{"compound": "Y2PN2", "space_group": "I4/mmm", "method": "GGA-PBEsol", "crystal density [g/cm3]": 4.767, "average nearest-neighbor distance ⟨dNN⟩ [Å]": 2.439, "cell length a [Å]": 3.541, "unit cell dimension c [Å]": 13.16, "mean distance between the yttrium site and the 4 closest atoms [Å]": 2.267}
{"compound": "Mn2Ir4TlAl", "space_group": "P4/mmm", "method": "GGA-PBEsol", "remark": "not the ground state", "crystal density [g/cm3]": 16.01, "average nearest-neighbor distance ⟨dNN⟩ [Å]": 2.619, "cell length a [Å]": 4.050, "unit cell dimension c [Å]": 7.020, "mean distance between the thallium site and the 8 closest atoms [Å]": 2.815}
{"compound": "dry ice (CO₂)", "system": "+1.5% strain applied along the [110] axis", "method": "HSE06+D3", "crystal density [g/cm3]": 1.584, "average nearest-neighbor distance ⟨dNN⟩ [Å]": 1.162, "minimum first-shell distance around O [Å]": 1.162, "longest O bond length in the first coordination shell [Å]": 1.162, "experimental value": "unstrained CO2 (solid, Pa-3): density = 1.565 g/cm³ (193 K)"}
{"compound": "Ba₂CoAuN₂", "space_group": "No. 47", "method": "GGA-PBEsol", "crystal density [g/cm3]": 7.924, "average nearest-neighbor distance ⟨dNN⟩ [Å]": 2.186, "cell length a [Å]": 3.549, "b lattice parameter [Å]": 4.038, "unit cell dimension c [Å]": 8.167, "mean distance between the gold site and the 2 closest atoms [Å]": 2.019}
{"compound": "RuAg₄Cu₅", "space_group": "No. 156", "method": "GGA-PBEsol", "crystal density [g/cm3]": 10.19, "average nearest-neighbor distance ⟨dNN⟩ [Å]": 2.616, "cell length a [Å]": 2.701, "unit cell dimension c [Å]": 21.93, "mean distance between the ruthenium site and the 12 closest atoms [Å]": 2.712}
{"compound": "LuAg₇O₁₂", "space_group": "No. 204", "method": "r²SCAN", "crystal density [g/cm3]": 7.852, "average nearest-neighbor distance ⟨dNN⟩ [Å]": 2.085, "cell length a [Å]": 7.800, "mean distance between the lutetium site and the 12 closest atoms [Å]": 2.631}
{"compound": "SnPb8Si3", "space_group": "P3m1", "method": "GGA-PBEsol", "crystal density [g/cm3]": 8.225, "average nearest-neighbor distance ⟨dNN⟩ [Å]": 2.821, "cell length a [Å]": 3.855, "unit cell dimension c [Å]": 29.19, "mean distance between the lead site and the 4 closest atoms [Å]": 3.124}
{"compound": "FeCu3C6N6", "space_group": "P-31m", "method": "GGA-PBEsol", "crystal density [g/cm3]": 2.600, "average nearest-neighbor distance ⟨dNN⟩ [Å]": 1.331, "minimum first-shell distance around Fe [Å]": 1.858, "longest Fe bond length in the first coordination shell [Å]": 1.858}
{"compound": "AuAlS2", "space_group": "I-42d", "method": "GGA-PBEsol", "crystal density [g/cm3]": 5.806, "average nearest-neighbor distance ⟨dNN⟩ [Å]": 2.325, "cell length a [Å]": 5.569, "unit cell dimension c [Å]": 10.63, "mean distance between the gold site and the 4 closest atoms [Å]": 2.489}
{"compound": "Hf6C2B", "space_group": "P-31c", "method": "r²SCAN", "crystal density [g/cm3]": 12.11, "average nearest-neighbor distance ⟨dNN⟩ [Å]": 2.279, "cell length a [Å]": 5.730, "unit cell dimension c [Å]": 10.66}
{"compound": "Fe₃CoN₄", "space_group": "No. 215", "system": "under biaxial strain of +1% in the (001) plane", "method": "r²SCAN", "crystal density [g/cm3]": 6.248, "average nearest-neighbor distance ⟨dNN⟩ [Å]": 1.822, "minimum first-shell distance around Fe [Å]": 1.817, "longest Fe bond length in the first coordination shell [Å]": 1.819, "lattice strain Δd/d0 of the (001) planes [%]": -1.283}
{"compound": "Lu₄CSe₃", "space_group": "No. 65", "method": "r²SCAN", "crystal density [g/cm3]": 9.569, "average nearest-neighbor distance ⟨dNN⟩ [Å]": 2.600, "cell length a [Å]": 7.891, "b lattice parameter [Å]": 11.00, "unit cell dimension c [Å]": 3.793, "mean distance between the selenium site and the 6 closest atoms [Å]": 2.845}
{"compound": "LuOF", "space_group": "No. 166", "method": "GGA-PBEsol", "crystal density [g/cm3]": 9.471, "average nearest-neighbor distance ⟨dNN⟩ [Å]": 2.266, "cell length a [Å]": 3.709, "unit cell dimension c [Å]": 18.54, "mean distance between the lutetium site and the 8 closest atoms [Å]": 2.296, "experimental value": "a = 3.718, c = 18.52 Å (rhombohedral, hexagonal axes)"}
{"compound": "NiCo₃Ag₃Cu", "space_group": "No. 115", "method": "GGA-PBEsol", "crystal density [g/cm3]": 10.02, "average nearest-neighbor distance ⟨dNN⟩ [Å]": 2.565, "cell length a [Å]": 3.739, "unit cell dimension c [Å]": 7.379, "mean distance between the nickel site and the 12 closest atoms [Å]": 2.685}
{"compound": "Nb₃TaTi₄", "space_group": "No. 123", "method": "r²SCAN", "crystal density [g/cm3]": 7.797, "average nearest-neighbor distance ⟨dNN⟩ [Å]": 2.822, "cell length a [Å]": 3.288, "unit cell dimension c [Å]": 12.83, "mean distance between the titanium site and the 8 closest atoms [Å]": 2.824}
{"compound": "Al2S3", "space_group": "C2/c", "method": "r²SCAN", "crystal density [g/cm3]": 2.794, "average nearest-neighbor distance ⟨dNN⟩ [Å]": 2.339, "cell length a [Å]": 6.106, "b lattice parameter [Å]": 10.44, "unit cell dimension c [Å]": 5.933, "interaxial angle β in the conventional cell [°]": 109.2, "experimental value": "Al2S3 (β, P63mc): density = 2.47 g/cm³"}
{"compound": "IrAlCl₆", "space_group": "No. 12", "method": "r2SCAN+rVV10", "crystal density [g/cm3]": 4.075, "average nearest-neighbor distance ⟨dNN⟩ [Å]": 2.331, "cell length a [Å]": 11.62, "b lattice parameter [Å]": 10.33, "unit cell dimension c [Å]": 5.964, "interaxial angle β in the conventional cell [°]": 100.5}
{"compound": "Cd5SSe4", "space_group": "I4/m", "method": "GGA-PBEsol", "crystal density [g/cm3]": 6.968, "average nearest-neighbor distance ⟨dNN⟩ [Å]": 2.743, "cell length a [Å]": 8.814, "unit cell dimension c [Å]": 5.583, "mean distance between the cadmium site and the 6 closest atoms [Å]": 2.789}
{"compound": "RuAg₃Co₂", "space_group": "No. 156", "method": "r²SCAN", "crystal density [g/cm3]": 10.22, "average nearest-neighbor distance ⟨dNN⟩ [Å]": 2.601, "cell length a [Å]": 2.752, "unit cell dimension c [Å]": 13.44, "mean distance between the silver site and the 12 closest atoms [Å]": 2.828}
{"compound": "CaMg₅Ga₂", "space_group": "No. 71", "method": "r²SCAN", "crystal density [g/cm3]": 2.744, "average nearest-neighbor distance ⟨dNN⟩ [Å]": 2.815, "cell length a [Å]": 4.126, "b lattice parameter [Å]": 8.377, "unit cell dimension c [Å]": 10.54, "mean distance between the calcium site and the 4 closest atoms [Å]": 3.210}
{"compound": "Sc₄TiMnCu₆", "space_group": "No. 164", "method": "r²SCAN", "crystal density [g/cm3]": 5.800, "average nearest-neighbor distance ⟨dNN⟩ [Å]": 2.657, "cell length a [Å]": 5.154, "unit cell dimension c [Å]": 8.261, "mean distance between the copper site and the 12 closest atoms [Å]": 2.784}
{"compound": "Mg₂Cd₃ZnSe₆", "space_group": "No. 10", "method": "r²SCAN", "crystal density [g/cm3]": 5.774, "average nearest-neighbor distance ⟨dNN⟩ [Å]": 2.648, "cell length a [Å]": 6.916, "b lattice parameter [Å]": 3.951, "unit cell dimension c [Å]": 9.737, "interaxial angle β in the conventional cell [°]": 90.46}
{"compound": "Heusler MnPd2Sb", "space_group": "Fm-3m", "method": "GGA-PBEsol", "crystal density [g/cm3]": 10.03, "average nearest-neighbor distance ⟨dNN⟩ [Å]": 2.757, "cell length a [Å]": 6.366, "mean distance between the palladium site and the 8 closest atoms [Å]": 2.757, "experimental value": "a = 6.38 Å (Cu2MnAl type)"}
{"compound": "EuCa₂Ga₄", "space_group": "No. 71", "method": "GGA-PBEsol", "crystal density [g/cm3]": 5.187, "average nearest-neighbor distance ⟨dNN⟩ [Å]": 2.805, "cell length a [Å]": 3.890, "b lattice parameter [Å]": 4.365, "unit cell dimension c [Å]": 19.27, "mean distance between the europium site and the 12 closest atoms [Å]": 3.230}
{"compound": "Nb₂TaIrO₈", "space_group": "No. 44", "method": "r²SCAN", "crystal density [g/cm3]": 8.188, "average nearest-neighbor distance ⟨dNN⟩ [Å]": 2.006, "cell length a [Å]": 6.879, "b lattice parameter [Å]": 6.910, "unit cell dimension c [Å]": 5.861, "mean distance between the tantalum site and the 6 closest atoms [Å]": 2.019}
{"compound": "MgPb₂ZnS₄", "space_group": "No. 82", "system": "under an applied pressure of 2 GPa", "method": "GGA-PBEsol", "crystal density [g/cm3]": 5.938, "average nearest-neighbor distance ⟨dNN⟩ [Å]": 2.461, "minimum first-shell distance around Pb [Å]": 2.831, "longest Pb bond length in the first coordination shell [Å]": 2.882}
{"compound": "MgSn4S2Te3", "space_group": "I4/mmm", "method": "r²SCAN", "crystal density [g/cm3]": 5.534, "average nearest-neighbor distance ⟨dNN⟩ [Å]": 2.915, "cell length a [Å]": 4.322, "unit cell dimension c [Å]": 30.39, "mean distance between the magnesium site and the 6 closest atoms [Å]": 2.933}
{"compound": "YPdSn2", "space_group": "P4/nmm", "method": "GGA-PBEsol", "crystal density [g/cm3]": 8.068, "average nearest-neighbor distance ⟨dNN⟩ [Å]": 2.911, "cell length a [Å]": 4.392, "unit cell dimension c [Å]": 9.233, "mean distance between the yttrium site and the 12 closest atoms [Å]": 3.175}
{"compound": "Ge₃Si₇", "space_group": "No. 8", "method": "r²SCAN", "crystal density [g/cm3]": 3.307, "average nearest-neighbor distance ⟨dNN⟩ [Å]": 2.367, "cell length a [Å]": 12.90, "b lattice parameter [Å]": 3.892, "unit cell dimension c [Å]": 9.527, "interaxial angle β in the conventional cell [°]": 119.5}
{"compound": "MgZnSeTe", "space_group": "No. 25", "method": "GGA-PBEsol", "crystal density [g/cm3]": 4.516, "average nearest-neighbor distance ⟨dNN⟩ [Å]": 2.545, "cell length a [Å]": 4.210, "b lattice parameter [Å]": 4.276, "unit cell dimension c [Å]": 6.050, "mean distance between the magnesium site and the 4 closest atoms [Å]": 2.665}
{"compound": "CuSb₂PtO₆", "space_group": "No. 146", "method": "GGA-PBEsol", "crystal density [g/cm3]": 7.838, "average nearest-neighbor distance ⟨dNN⟩ [Å]": 2.017, "cell length a [Å]": 5.604, "unit cell dimension c [Å]": 13.98, "mean distance between the antimony site and the 6 closest atoms [Å]": 2.282}
{"compound": "Rh₂TiGe", "space_group": "No. 225", "method": "r²SCAN", "crystal density [g/cm3]": 9.522, "average nearest-neighbor distance ⟨dNN⟩ [Å]": 2.644, "cell length a [Å]": 6.106, "mean distance between the titanium site and the 8 closest atoms [Å]": 2.644}